Relaxed structures from a DFT study of K on Cd's site in Mg3CdTe4 (P-43m)

They can include metastable forms and reference structures, such as a clean host or a free molecule. Learned potentials proposed many of the starting structures, and made any amorphous part.

A periodic cell (Cd5KMg18Te24, net moment 1 μB), relaxed in HSE06 with forces of up to 0.11 eV/Å left:
48
Lattice="6.4584 -6.4584 6.4584 6.4584 -6.4584 -6.4584 6.4584 12.9167 0" pbc="T T T"
K 12.69 6.221 -6.168
Te 11.31 -1.578 -4.819
Te 8.069 1.586 -4.784
Te 8.257 -4.653 -4.704
Te 10.772 4.296 -4.324
Mg 9.758 -6.375 -3.226
Mg 6.534 -3.169 -3.219
Mg 9.699 -0.022 -3.198
Mg 13.036 3.112 -3.103
Mg 9.555 6.547 -3.102
Te 8.101 -8.019 -1.666
Te 4.888 -4.836 -1.677
Te 14.599 -1.605 -1.69
Te 4.805 1.656 -1.659
Te 11.358 -4.793 -1.596
Te 8.099 -1.579 -1.571
Te 11.285 1.605 -1.581
Te 8.031 4.815 -1.588
Mg 9.715 -9.639 -0.087
Mg 16.015 -3.369 -0.106
Mg 3.3 -3.188 -0.094
Cd 12.942 -6.522 -0.038
Cd 6.476 -6.439 0.006
Mg 9.692 -3.234 -0.01
Cd 12.962 -0.069 0.001
Cd 6.437 0.07 -0.003
Mg 3.26 3.275 0.003
Mg 9.695 3.256 0.015
Cd 6.41 6.528 0.003
Te 14.595 1.618 1.546
Te 8.101 8.154 1.544
Te 11.318 -8.108 1.604
Te 8.107 -4.809 1.62
Te 4.824 -1.578 1.596
Te 11.292 -1.634 1.623
Te 8.096 1.671 1.63
Te 11.295 4.844 1.61
Mg 12.983 3.236 3.141
Mg 9.704 6.539 3.148
Mg 9.71 -6.471 3.181
Mg 6.448 -3.188 3.174
Mg 12.892 -3.231 3.227
Mg 9.693 0.019 3.188
Mg 6.464 3.258 3.217
Te 8.209 -8.192 4.664
Te 4.743 -4.7 4.672
Te 8.134 -1.628 4.774
Te 11.302 1.668 4.757

A periodic cell (Cd5KMg18Te24, charge +1, net moment 2 μB), relaxed in HSE06 with forces of up to 0.12 eV/Å left:
48
Lattice="6.4584 -6.4584 6.4584 6.4584 -6.4584 -6.4584 6.4584 12.9167 0" pbc="T T T"
Te 8.079 -4.855 -4.861
Te 11.302 -1.602 -4.763
Te 8.069 1.597 -4.765
Te 11.281 4.842 -4.842
Mg 9.649 -6.364 -3.222
Mg 6.564 -3.276 -3.232
Mg 12.889 -3.243 -3.19
Mg 9.682 -0.004 -3.17
Mg 6.487 3.238 -3.186
Mg 12.799 3.271 -3.212
Mg 9.712 6.371 -3.223
Te 10.762 -10.754 -2.091
Te 2.169 -2.164 -2.065
Te 4.859 -4.857 -1.656
Te 14.481 4.887 -1.658
Te 11.265 -4.822 -1.578
Te 8.113 -1.666 -1.579
Te 14.546 -1.684 -1.587
Te 11.253 1.649 -1.573
Te 4.832 1.671 -1.584
Te 8.11 4.82 -1.572
Cd 12.958 -6.432 -0.028
Cd 12.854 -0.063 -0.034
Cd 6.526 0.051 -0.034
Cd 6.416 6.428 -0.022
Cd 6.448 -6.448 0.068
Mg 9.688 -3.245 0.079
Mg 16.131 -3.238 0.127
Mg 3.245 3.228 0.128
Mg 9.689 3.24 0.083
Mg 15.976 3.376 0.112
Mg 3.385 -3.359 0.153
Te 11.376 -8.149 1.599
Te 4.819 -1.534 1.631
Te 14.567 1.532 1.598
Te 7.994 8.143 1.625
Te 8.082 -4.859 1.736
Te 11.287 -1.647 1.688
Te 8.09 1.639 1.69
Te 11.301 4.853 1.737
Mg 9.901 -6.421 3.153
Mg 6.539 -3.043 3.163
Mg 12.871 3.039 3.151
Mg 9.482 6.405 3.157
Mg 9.697 0.003 3.253
Te 8.151 -1.637 4.878
Te 11.247 1.647 4.875
K 12.897 6.438 5.685

A periodic cell (Cd5KMg18Te24, charge +3, net moment 2 μB), relaxed in HSE06:
48
Lattice="6.4584 -6.4584 6.4584 6.4584 -6.4584 -6.4584 6.4584 12.9167 0" pbc="T T T"
Te 11.242 -1.67 -4.784
Te 8.149 1.671 -4.787
Te 7.427 -5.498 -4.674
Te 11.897 5.461 -4.63
Mg 12.847 -3.311 -3.223
Mg 9.683 -0.009 -3.183
Mg 6.538 3.301 -3.22
Mg 6.425 -3.344 -3.08
Mg 9.777 6.538 -3.052
Mg 9.56 -6.514 -3.047
Mg 12.934 3.338 -3.03
Te 10.708 -10.7 -2.122
Te 2.242 -2.222 -2.069
Te 14.463 -1.62 -1.684
Te 4.927 1.598 -1.686
Te 11.196 -4.826 -1.584
Te 8.134 -1.723 -1.624
Te 11.229 1.691 -1.611
Te 8.182 4.827 -1.576
Te 4.79 -4.765 -1.372
Te 14.511 4.845 -1.358
Mg 15.885 -3.488 -0.333
Mg 3.526 3.486 -0.342
Cd 6.595 0.02 -0.053
Cd 12.788 -0.046 -0.053
Cd 12.946 -6.346 0
Cd 6.436 6.354 0.003
Mg 9.666 -3.257 0.113
Mg 9.714 3.248 0.116
Mg 9.644 -9.645 0.237
Cd 6.432 -6.432 0.241
Mg 3.246 -3.217 0.319
Te 11.515 -8.177 1.595
Te 4.775 -1.387 1.639
Te 14.63 1.386 1.563
Te 7.857 8.182 1.641
Te 11.286 -1.652 1.676
Te 8.095 1.638 1.673
Te 8.085 -4.835 1.841
Te 11.3 4.826 1.844
Mg 9.941 -6.496 3.091
Mg 6.46 -2.979 3.112
Mg 12.99 2.97 3.074
Mg 9.436 6.47 3.091
Mg 9.704 0.007 3.206
Te 8.066 -1.565 4.832
Te 11.356 1.592 4.816
K 12.828 6.357 5.101

A periodic cell (Cd5KMg18Te24, charge +2, net moment 1 μB), relaxed in HSE06 with forces of up to 0.13 eV/Å left:
48
Lattice="6.4584 -6.4584 6.4584 6.4584 -6.4584 -6.4584 6.4584 12.9167 0" pbc="T T T"
Te 11.223 -1.68 -4.808
Te 8.152 1.669 -4.803
Te 7.439 -5.502 -4.574
Te 11.911 5.443 -4.524
Mg 12.848 -3.307 -3.244
Mg 9.699 0.003 -3.196
Mg 9.574 -6.591 -3.004
Mg 6.4 -3.332 -3.049
Mg 13.031 3.324 -2.981
Mg 9.77 6.559 -3.026
Te 2.218 -2.194 -2.078
Te 17.329 2.043 -2.016
Te 14.46 -1.609 -1.717
Te 4.912 1.621 -1.723
Te 11.215 -4.837 -1.6
Te 8.132 -1.689 -1.64
Te 11.257 1.685 -1.619
Te 8.156 4.824 -1.599
Te 4.774 -4.75 -1.332
Te 14.52 4.85 -1.258
Mg 15.852 -3.5 -0.381
Mg 3.511 3.519 -0.394
Cd 6.55 0.027 -0.064
Cd 12.937 -6.384 0.008
Cd 12.843 -0.025 -0.038
Cd 6.417 6.374 -0.013
Mg 9.737 -9.719 0.143
Mg 9.671 -3.249 0.068
Mg 9.722 3.257 0.077
Cd 6.427 -6.423 0.246
Mg 3.223 -3.216 0.341
Te 11.491 -8.171 1.622
Te 11.284 -1.638 1.643
Te 4.78 -1.368 1.607
Te 14.641 1.423 1.588
Te 8.087 1.656 1.626
Te 7.828 8.149 1.617
Te 8.086 -4.777 1.797
Te 11.257 4.831 1.817
Mg 12.959 3.019 3.049
Mg 9.889 -6.457 3.059
Mg 6.354 -3.049 3.142
Mg 9.499 6.559 3.137
Mg 12.986 -3.151 3.2
Mg 9.674 0.009 3.162
Te 8.037 -1.56 4.78
Te 11.329 1.588 4.77
K 12.889 6.286 5.28

A periodic cell (Cd5KMg18Te24, net moment 1 μB), relaxed in DD-RSH-CAM:
48
Lattice="6.4584 -6.4584 6.4584 6.4584 -6.4584 -6.4584 6.4584 12.9167 0" pbc="T T T"
Te 11.312 -1.571 -4.794
Te 8.061 1.585 -4.777
Te 11.152 4.705 -4.722
Te 8.261 -4.633 -4.648
Mg 9.697 -6.39 -3.159
Mg 6.5 -3.19 -3.188
Mg 12.887 -3.216 -3.206
Mg 9.69 0.002 -3.189
Mg 6.453 3.221 -3.219
Mg 12.828 3.223 -3.182
Mg 9.656 6.39 -3.216
Te 14.515 4.843 -1.659
Te 11.287 8.072 -1.674
Te 11.319 -4.814 -1.558
Te 14.563 -1.656 -1.642
Te 8.088 -1.59 -1.575
Te 11.263 1.609 -1.56
Te 4.783 1.67 -1.622
Te 8.047 4.816 -1.603
K 0.31 -0.187 -0.173
Mg 16.11 3.218 -0.088
Cd 12.955 -6.494 0
Mg 9.679 -3.219 0.01
Cd 12.906 -0.075 -0.005
Cd 6.461 0.067 0
Mg 9.662 3.239 0.011
Cd 12.92 6.445 -0.004
Cd 6.43 6.488 -0.019
Mg 3.357 -3.347 0.111
Mg 16.086 -3.253 0.062
Mg 3.249 3.304 0.055
Te 11.284 -8.161 1.596
Te 8.047 -4.789 1.636
Te 4.785 -1.539 1.613
Te 14.575 1.59 1.599
Te 11.233 4.865 1.637
Te 8.019 8.143 1.618
Te 11.264 -1.651 1.671
Te 8.078 1.67 1.666
Mg 9.818 -6.345 3.062
Mg 12.779 3.085 3.061
Mg 6.376 -3.171 3.204
Mg 9.657 -0.001 3.223
Mg 9.613 6.519 3.218
Te 15.015 4.338 4.312
Te 11.174 8.188 4.684
Te 8.095 -1.661 4.8
Te 11.226 1.65 4.822

A periodic cell (Cd5KMg18Te24, charge -1), relaxed in DD-RSH-CAM:
48
Lattice="6.4584 -6.4584 6.4584 6.4584 -6.4584 -6.4584 6.4584 12.9167 0" pbc="T T T"
K 6.466 -6.446 -6.42
Te 11.314 -1.567 -4.801
Te 8.058 1.572 -4.798
Te 8.308 -4.598 -4.608
Te 11.074 4.608 -4.622
Mg 9.722 -6.422 -3.176
Mg 6.486 -3.187 -3.171
Mg 12.901 -3.216 -3.219
Mg 9.687 0.001 -3.189
Mg 6.463 3.216 -3.22
Mg 12.882 3.189 -3.174
Mg 9.652 6.42 -3.182
Te 14.586 -1.662 -1.662
Te 4.783 1.66 -1.66
Te 8.062 -8.063 -1.643
Te 11.342 -4.823 -1.573
Te 8.087 -1.58 -1.557
Te 11.285 1.581 -1.556
Te 8.034 4.82 -1.581
Te 11.31 8.061 -1.643
Cd 12.954 -6.531 -0.008
Mg 16.102 -3.284 0.033
Mg 3.263 -3.236 -0.048
Mg 9.681 -3.242 0.004
Cd 12.945 -0.085 0
Cd 6.43 0.084 0
Mg 9.689 3.242 0.004
Mg 16.106 3.234 -0.046
Mg 3.27 3.287 0.032
Cd 6.424 6.528 -0.014
Cd 12.916 6.457 0.016
Te 11.312 -8.146 1.591
Te 8.095 -4.818 1.643
Te 11.279 -1.664 1.649
Te 4.797 -1.564 1.587
Te 14.571 1.566 1.59
Te 8.089 1.667 1.65
Te 11.272 4.821 1.642
Te 8.057 8.148 1.589
Mg 9.726 -6.497 3.167
Mg 6.415 -3.18 3.16
Mg 9.682 0 3.205
Mg 12.948 3.181 3.162
Mg 9.64 6.499 3.167
Te 4.647 -4.645 4.608
Te 14.72 4.644 4.608
Te 8.119 -1.661 4.778
Te 11.249 1.658 4.78

A periodic cell (Cd5KMg18Te24, net moment 1 μB), relaxed in DD-RSH-CAM with forces of up to 0.11 eV/Å left:
48
Lattice="6.4584 -6.4584 6.4584 6.4584 -6.4584 -6.4584 6.4584 12.9167 0" pbc="T T T"
K 12.697 6.227 -6.174
Te 11.306 -1.583 -4.817
Te 8.075 1.593 -4.78
Te 8.254 -4.657 -4.706
Te 10.778 4.302 -4.329
Mg 9.757 -6.375 -3.229
Mg 6.532 -3.171 -3.222
Mg 9.698 -0.024 -3.198
Mg 13.041 3.111 -3.101
Mg 9.553 6.552 -3.1
Te 8.106 -8.023 -1.669
Te 4.883 -4.831 -1.679
Te 14.601 -1.608 -1.694
Te 4.801 1.659 -1.661
Te 11.354 -4.789 -1.6
Te 8.103 -1.584 -1.576
Te 11.278 1.612 -1.589
Te 8.037 4.809 -1.595
Mg 9.718 -9.641 -0.086
Mg 16.013 -3.37 -0.109
Mg 3.298 -3.185 -0.093
Cd 12.942 -6.521 -0.037
Cd 6.477 -6.438 0.006
Mg 9.692 -3.234 -0.009
Cd 12.96 -0.067 0
Cd 6.437 0.069 -0.003
Mg 3.257 3.271 0.003
Mg 9.694 3.255 0.018
Cd 6.411 6.526 0.002
Te 8.105 8.157 1.548
Te 11.313 -8.111 1.608
Te 8.111 -4.805 1.624
Te 4.821 -1.584 1.601
Te 11.289 -1.638 1.626
Te 14.597 1.623 1.551
Te 8.099 1.674 1.634
Te 11.291 4.84 1.614
Mg 12.984 3.239 3.144
Mg 9.708 -6.472 3.183
Mg 6.448 -3.192 3.177
Mg 12.889 -3.232 3.227
Mg 9.692 0.018 3.188
Mg 6.464 3.258 3.216
Mg 9.706 6.539 3.15
Te 8.206 -8.19 4.667
Te 4.744 -4.703 4.675
Te 8.138 -1.632 4.771
Te 11.298 1.671 4.753

A periodic cell (Cd5KMg18Te24, charge +1, net moment 2 μB), relaxed in DD-RSH-CAM with forces of up to 0.13 eV/Å left:
48
Lattice="6.4584 -6.4584 6.4584 6.4584 -6.4584 -6.4584 6.4584 12.9167 0" pbc="T T T"
Te 8.079 -4.855 -4.863
Te 11.298 -1.607 -4.76
Te 8.073 1.602 -4.762
Te 11.281 4.842 -4.845
Mg 9.646 -6.364 -3.224
Mg 6.564 -3.28 -3.233
Mg 12.889 -3.244 -3.191
Mg 9.682 -0.004 -3.17
Mg 6.486 3.238 -3.187
Mg 12.799 3.274 -3.213
Mg 9.714 6.37 -3.224
Te 10.766 -10.759 -2.087
Te 2.166 -2.16 -2.063
Te 4.85 -4.849 -1.661
Te 14.49 4.879 -1.662
Te 11.261 -4.818 -1.582
Te 8.116 -1.671 -1.584
Te 14.548 -1.688 -1.59
Te 4.831 1.676 -1.587
Te 11.25 1.654 -1.577
Te 8.114 4.816 -1.577
Cd 12.958 -6.431 -0.027
Cd 12.854 -0.062 -0.033
Cd 6.527 0.05 -0.032
Cd 6.416 6.427 -0.021
Cd 6.448 -6.448 0.064
Mg 9.689 -3.245 0.078
Mg 16.133 -3.237 0.126
Mg 3.244 3.227 0.126
Mg 9.688 3.24 0.082
Mg 15.976 3.376 0.114
Mg 3.385 -3.36 0.154
Te 11.369 -8.153 1.606
Te 4.814 -1.54 1.637
Te 14.572 1.538 1.605
Te 8.001 8.148 1.631
Te 8.085 -4.856 1.739
Te 11.283 -1.651 1.691
Te 8.094 1.643 1.692
Te 11.298 4.85 1.74
Mg 12.867 3.037 3.15
Mg 9.904 -6.416 3.152
Mg 6.542 -3.041 3.162
Mg 9.479 6.4 3.156
Mg 9.697 0.003 3.253
Te 8.155 -1.64 4.875
Te 11.243 1.649 4.871
K 12.898 6.437 5.696

A periodic cell (Cd5KMg18Te24, charge +3, net moment 2 μB), relaxed in DD-RSH-CAM:
48
Lattice="6.4584 -6.4584 6.4584 6.4584 -6.4584 -6.4584 6.4584 12.9167 0" pbc="T T T"
Te 11.237 -1.675 -4.784
Te 8.154 1.676 -4.786
Te 7.425 -5.499 -4.668
Te 11.9 5.463 -4.624
Mg 12.845 -3.312 -3.227
Mg 9.683 -0.009 -3.185
Mg 6.541 3.302 -3.223
Mg 6.424 -3.343 -3.079
Mg 9.776 6.538 -3.052
Mg 9.561 -6.514 -3.047
Mg 12.935 3.337 -3.029
Te 10.713 -10.707 -2.116
Te 2.238 -2.216 -2.066
Te 14.463 -1.626 -1.688
Te 4.927 1.604 -1.691
Te 11.192 -4.822 -1.588
Te 8.138 -1.726 -1.629
Te 11.226 1.695 -1.616
Te 8.186 4.823 -1.58
Te 4.782 -4.758 -1.38
Te 14.52 4.837 -1.365
Mg 15.884 -3.488 -0.336
Mg 3.527 3.486 -0.345
Cd 6.592 0.018 -0.051
Cd 12.79 -0.045 -0.051
Cd 12.944 -6.349 0.001
Cd 6.439 6.358 0.005
Mg 9.666 -3.257 0.111
Mg 9.714 3.248 0.115
Mg 9.643 -9.644 0.238
Cd 6.432 -6.431 0.233
Mg 3.248 -3.219 0.317
Te 11.506 -8.181 1.605
Te 4.769 -1.396 1.645
Te 14.633 1.395 1.571
Te 7.867 8.186 1.65
Te 11.282 -1.656 1.678
Te 8.099 1.643 1.675
Te 8.088 -4.832 1.842
Te 11.299 4.824 1.845
Mg 9.942 -6.489 3.092
Mg 6.464 -2.979 3.112
Mg 12.984 2.971 3.075
Mg 9.436 6.464 3.092
Mg 9.704 0.007 3.202
Te 8.071 -1.567 4.827
Te 11.35 1.593 4.812
K 12.827 6.355 5.109

A periodic cell (Cd5KMg18Te24, charge +2, net moment 1 μB), relaxed in DD-RSH-CAM:
48
Lattice="6.4584 -6.4584 6.4584 6.4584 -6.4584 -6.4584 6.4584 12.9167 0" pbc="T T T"
Te 11.217 -1.687 -4.813
Te 8.157 1.673 -4.806
Te 7.437 -5.509 -4.562
Te 11.917 5.446 -4.509
Mg 12.844 -3.309 -3.248
Mg 9.702 0.003 -3.201
Mg 6.406 -3.321 -3.06
Mg 9.579 -6.594 -3.001
Mg 13.033 3.318 -2.978
Mg 9.76 6.556 -3.038
Te 2.252 -2.225 -2.06
Te 10.874 -10.875 -2
Te 14.458 -1.616 -1.727
Te 4.909 1.628 -1.733
Te 11.209 -4.832 -1.603
Te 8.14 -1.693 -1.646
Te 11.249 1.69 -1.623
Te 8.162 4.819 -1.604
Te 4.747 -4.722 -1.363
Te 14.518 4.851 -1.267
Mg 15.85 -3.5 -0.386
Mg 3.505 3.518 -0.4
Cd 6.552 0.03 -0.07
Cd 12.934 -6.388 0.007
Cd 12.845 -0.024 -0.041
Cd 6.416 6.375 -0.018
Mg 9.733 -9.716 0.137
Mg 9.669 -3.253 0.072
Mg 9.727 3.263 0.081
Cd 6.416 -6.41 0.234
Mg 3.233 -3.226 0.381
Te 11.477 -8.171 1.627
Te 11.28 -1.642 1.643
Te 4.786 -1.369 1.617
Te 14.64 1.435 1.59
Te 8.091 1.664 1.625
Te 7.832 8.141 1.631
Te 8.082 -4.775 1.802
Te 11.26 4.837 1.822
Mg 12.96 3.019 3.047
Mg 9.889 -6.457 3.057
Mg 6.344 -3.054 3.154
Mg 12.99 -3.15 3.195
Mg 9.673 0.01 3.155
Mg 9.507 6.566 3.155
Te 8.042 -1.559 4.771
Te 11.324 1.592 4.761
K 12.893 6.267 5.295

A periodic cell (Cd5KMg18Te24, atomic moments summing to 0.6 μB), relaxed in HSE06:
48
Lattice="6.4584 -6.4584 6.4584 6.4584 -6.4584 -6.4584 6.4584 12.9167 0" pbc="T T T"
Te 11.314 -1.563 -4.793
Te 8.059 1.591 -4.772
Te 8.244 -4.637 -4.661
Te 11.164 4.726 -4.731
Mg 9.692 -6.381 -3.162
Mg 6.492 -3.19 -3.189
Mg 12.885 -3.215 -3.203
Mg 9.687 0.004 -3.182
Mg 6.442 3.224 -3.213
Mg 12.827 3.231 -3.182
Mg 9.655 6.399 -3.219
Te 14.519 4.847 -1.654
Te 11.309 8.048 -1.668
Te 11.312 -4.812 -1.555
Te 14.563 -1.655 -1.639
Te 8.079 -1.59 -1.57
Te 11.266 1.612 -1.558
Te 4.775 1.662 -1.622
Te 8.045 4.822 -1.602
K 0.344 -0.212 -0.201
Mg 16.113 3.218 -0.08
Cd 12.962 -6.484 -0.004
Mg 9.669 -3.222 0.02
Cd 12.899 -0.084 -0.012
Cd 6.45 0.066 0.002
Mg 9.658 3.241 0.015
Cd 12.924 6.432 0.008
Cd 6.437 6.499 -0.021
Mg 3.353 -3.345 0.083
Mg 16.093 -3.251 0.064
Mg 3.252 3.308 0.061
Te 11.306 -8.152 1.577
Te 8.041 -4.798 1.644
Te 4.778 -1.542 1.611
Te 14.567 1.575 1.579
Te 11.233 4.862 1.641
Te 8.02 8.149 1.617
Te 11.258 -1.646 1.671
Te 8.069 1.665 1.662
Mg 9.811 -6.371 3.064
Mg 12.798 3.091 3.064
Mg 6.371 -3.17 3.21
Mg 9.656 0.005 3.229
Mg 9.614 6.522 3.22
Te 15.012 4.335 4.306
Te 11.181 8.181 4.702
Te 8.092 -1.657 4.807
Te 11.233 1.654 4.822

A periodic cell (Cd5KMg18Te24, charge -1), relaxed in HSE06:
48
Lattice="6.4584 -6.4584 6.4584 6.4584 -6.4584 -6.4584 6.4584 12.9167 0" pbc="T T T"
K 6.466 -6.445 -6.421
Te 11.316 -1.564 -4.802
Te 8.057 1.568 -4.798
Te 8.313 -4.593 -4.604
Te 11.069 4.602 -4.618
Mg 9.724 -6.422 -3.174
Mg 6.487 -3.186 -3.17
Mg 12.9 -3.216 -3.219
Mg 9.687 0.001 -3.189
Mg 6.463 3.216 -3.22
Mg 12.881 3.188 -3.173
Mg 9.651 6.419 -3.18
Te 14.583 -1.66 -1.66
Te 4.785 1.658 -1.657
Te 11.343 -4.827 -1.57
Te 8.084 -1.577 -1.556
Te 11.288 1.577 -1.555
Te 8.032 4.823 -1.579
Te 14.517 4.856 -1.642
Te 11.312 8.058 -1.64
Cd 12.953 -6.532 -0.006
Mg 16.1 -3.287 0.033
Mg 3.265 -3.237 -0.049
Mg 9.68 -3.242 0.003
Cd 12.945 -0.083 0
Cd 6.43 0.083 0.001
Mg 9.69 3.241 0.002
Mg 16.104 3.236 -0.046
Mg 3.272 3.289 0.033
Cd 6.425 6.529 -0.014
Cd 12.916 6.457 0.014
Te 11.313 -8.146 1.589
Te 8.092 -4.82 1.641
Te 11.28 -1.662 1.646
Te 4.798 -1.562 1.586
Te 14.571 1.564 1.59
Te 8.086 1.666 1.648
Te 11.274 4.823 1.64
Te 8.056 8.147 1.587
Mg 9.728 -6.498 3.166
Mg 6.417 -3.177 3.159
Mg 9.682 0 3.202
Mg 12.948 3.179 3.161
Mg 9.639 6.499 3.166
Te 4.643 -4.638 4.603
Te 14.725 4.64 4.604
Te 8.119 -1.657 4.781
Te 11.249 1.654 4.781

A periodic cell (Cd5KMg18Te24, atomic moments summing to 0.6 μB), relaxed in HSE06:
48
Lattice="6.4584 -6.4584 6.4584 6.4584 -6.4584 -6.4584 6.4584 12.9167 0" pbc="T T T"
K 12.684 6.214 -6.166
Te 11.31 -1.58 -4.819
Te 8.073 1.589 -4.78
Te 8.255 -4.655 -4.705
Te 10.772 4.297 -4.322
Mg 9.757 -6.375 -3.228
Mg 6.535 -3.168 -3.221
Mg 9.7 -0.023 -3.198
Mg 13.035 3.112 -3.105
Mg 9.558 6.548 -3.102
Te 8.101 -8.021 -1.67
Te 4.887 -4.831 -1.679
Te 14.601 -1.606 -1.69
Te 4.803 1.658 -1.66
Te 11.356 -4.792 -1.599
Te 8.101 -1.58 -1.573
Te 11.284 1.607 -1.584
Te 8.035 4.815 -1.591
Mg 9.714 -9.639 -0.087
Mg 16.017 -3.367 -0.103
Mg 3.299 -3.188 -0.094
Cd 12.942 -6.52 -0.037
Cd 6.475 -6.439 0.004
Mg 9.693 -3.234 -0.011
Cd 12.961 -0.069 0.001
Cd 6.437 0.07 -0.002
Mg 3.259 3.274 0.004
Mg 9.696 3.256 0.015
Cd 6.41 6.528 0.001
Te 14.596 1.619 1.549
Te 8.101 8.155 1.545
Te 11.316 -8.109 1.605
Te 8.107 -4.807 1.621
Te 4.822 -1.583 1.598
Te 11.292 -1.636 1.625
Te 8.1 1.674 1.632
Te 11.292 4.842 1.613
Mg 12.984 3.236 3.142
Mg 9.703 6.541 3.149
Mg 9.709 -6.471 3.181
Mg 6.448 -3.189 3.176
Mg 12.892 -3.23 3.228
Mg 9.693 0.019 3.188
Mg 6.465 3.258 3.217
Te 8.209 -8.193 4.664
Te 4.741 -4.7 4.673
Te 8.137 -1.629 4.774
Te 11.299 1.671 4.754

A periodic cell (Cd5KMg18Te24, charge +1, atomic moments summing to 1.2 μB), relaxed in HSE06 with forces of up to 0.12 eV/Å left:
48
Lattice="6.4584 -6.4584 6.4584 6.4584 -6.4584 -6.4584 6.4584 12.9167 0" pbc="T T T"
Te 8.08 -4.853 -4.861
Te 11.302 -1.603 -4.762
Te 8.07 1.599 -4.765
Te 11.28 4.842 -4.841
Mg 9.648 -6.363 -3.222
Mg 6.564 -3.278 -3.232
Mg 12.889 -3.242 -3.19
Mg 9.683 -0.003 -3.171
Mg 6.485 3.235 -3.185
Mg 12.798 3.272 -3.212
Mg 9.711 6.37 -3.223
Te 10.762 -10.754 -2.091
Te 2.169 -2.164 -2.065
Te 4.856 -4.856 -1.658
Te 14.484 4.885 -1.66
Te 11.264 -4.819 -1.58
Te 8.113 -1.667 -1.583
Te 14.548 -1.684 -1.587
Te 4.83 1.67 -1.584
Te 11.253 1.651 -1.574
Te 8.11 4.818 -1.575
Cd 12.957 -6.432 -0.029
Cd 12.852 -0.063 -0.033
Cd 6.527 0.05 -0.031
Cd 6.417 6.428 -0.023
Cd 6.448 -6.449 0.068
Mg 9.688 -3.243 0.077
Mg 16.132 -3.238 0.127
Mg 3.246 3.228 0.128
Mg 9.687 3.239 0.081
Mg 15.978 3.376 0.111
Mg 3.384 -3.359 0.151
Te 11.374 -8.151 1.603
Te 4.816 -1.538 1.634
Te 14.57 1.535 1.6
Te 7.997 8.146 1.627
Te 8.084 -4.856 1.735
Te 11.284 -1.65 1.692
Te 8.092 1.642 1.693
Te 11.299 4.85 1.738
Mg 9.9 -6.421 3.154
Mg 6.539 -3.043 3.163
Mg 12.872 3.04 3.151
Mg 9.482 6.405 3.157
Mg 9.697 0.003 3.254
Te 8.152 -1.639 4.877
Te 11.247 1.649 4.872
K 12.898 6.438 5.687

A periodic cell (Cd5KMg18Te24, charge +3, atomic moments summing to 1.2 μB), relaxed in HSE06:
48
Lattice="6.4584 -6.4584 6.4584 6.4584 -6.4584 -6.4584 6.4584 12.9167 0" pbc="T T T"
Te 11.24 -1.672 -4.784
Te 8.149 1.672 -4.787
Te 7.427 -5.499 -4.665
Te 11.9 5.463 -4.622
Mg 12.846 -3.311 -3.224
Mg 9.682 -0.01 -3.185
Mg 6.539 3.301 -3.221
Mg 6.424 -3.343 -3.079
Mg 9.777 6.54 -3.052
Mg 9.56 -6.517 -3.046
Mg 12.935 3.337 -3.028
Te 10.706 -10.699 -2.122
Te 2.243 -2.222 -2.071
Te 14.462 -1.62 -1.687
Te 4.928 1.599 -1.687
Te 11.195 -4.828 -1.587
Te 8.135 -1.723 -1.625
Te 11.228 1.69 -1.614
Te 8.183 4.828 -1.579
Te 4.787 -4.762 -1.373
Te 14.513 4.841 -1.358
Mg 15.878 -3.493 -0.34
Mg 3.531 3.492 -0.349
Cd 6.595 0.022 -0.052
Cd 12.788 -0.047 -0.052
Cd 12.945 -6.348 0
Cd 6.436 6.355 0.004
Mg 9.668 -3.257 0.111
Mg 9.713 3.247 0.113
Mg 9.645 -9.646 0.238
Cd 6.431 -6.431 0.241
Mg 3.245 -3.216 0.317
Te 11.511 -8.178 1.599
Te 4.774 -1.391 1.64
Te 14.629 1.389 1.566
Te 7.861 8.184 1.643
Te 11.284 -1.654 1.677
Te 8.097 1.642 1.674
Te 8.087 -4.831 1.84
Te 11.299 4.822 1.843
Mg 9.94 -6.494 3.093
Mg 6.46 -2.98 3.114
Mg 12.989 2.971 3.077
Mg 9.438 6.47 3.091
Mg 9.705 0.008 3.204
Te 8.067 -1.563 4.827
Te 11.355 1.592 4.815
K 12.828 6.357 5.106

A periodic cell (Cd5KMg18Te24, atomic moments summing to 0.8 μB), relaxed in DD-RSH-CAM:
48
Lattice="6.4584 -6.4584 6.4584 6.4584 -6.4584 -6.4584 6.4584 12.9167 0" pbc="T T T"
Te 11.318 -1.567 -4.801
Te 8.047 1.579 -4.791
Te 8.28 -4.646 -4.659
Te 11.118 4.704 -4.715
Mg 9.724 -6.407 -3.173
Mg 6.504 -3.212 -3.196
Mg 12.886 -3.211 -3.202
Mg 9.687 0.006 -3.213
Mg 6.462 3.218 -3.21
Mg 12.822 3.245 -3.183
Mg 9.627 6.406 -3.222
Te 14.524 4.848 -1.665
Te 11.285 8.065 -1.682
Te 11.338 -4.84 -1.561
Te 8.127 -1.627 -1.601
Te 14.527 -1.627 -1.632
Te 4.822 1.639 -1.617
Te 11.227 1.639 -1.583
Te 8.021 4.85 -1.592
K 0.276 -0.201 -0.167
Mg 16.093 3.206 -0.08
Cd 12.963 -6.56 0.001
Mg 9.695 -3.253 0.01
Cd 12.803 -0.07 -0.004
Cd 6.565 0.06 -0.001
Mg 3.287 3.284 0.043
Mg 9.649 3.273 0.007
Cd 12.919 6.45 -0.006
Cd 6.416 6.562 -0.002
Mg 3.369 -3.325 0.096
Mg 16.052 -3.238 0.052
Te 11.281 -8.188 1.599
Te 8.064 -4.808 1.647
Te 4.828 -1.539 1.597
Te 14.536 1.576 1.575
Te 11.231 4.875 1.645
Te 8.037 8.18 1.632
Te 11.238 -1.675 1.692
Te 8.108 1.691 1.686
Mg 9.828 -6.372 3.085
Mg 12.797 3.105 3.065
Mg 6.388 -3.184 3.201
Mg 9.662 0.002 3.241
Mg 9.605 6.521 3.227
Te 14.987 4.367 4.351
Te 11.169 8.195 4.686
Te 8.12 -1.691 4.795
Te 11.21 1.688 4.815
